Computed values

[r2SCAN+rVV10] wurtzite ZnO with Cd on 25% of the cation sites, (0001) film at -1% biaxial strain, one quasi-random Zn36Cd12O48 cell, lowest unconstrained path found for polarization reversal in 48 formula units: transition-state volume per cation = 25.48 Å³, (c/a)_TS = 1.658, computed energy gap (at the transition state) = 0.7 eV
[r2SCAN+rVV10] vacancy-compensated Ca-doped Pca2₁ HfO2, Ca on 6.25% of cation sites and vacancies on 3.12% of O sites, (111) film with εxx = εyy = 0% in the film plane, one Hf30Ca2O62 SQS supercell, all polar units switched together via the tetragonal phase (remark: the tetragonal structure is distorted): transition-state volume per cation = 33.68 Å³, computed energy gap (at the transition state) = 4.2 eV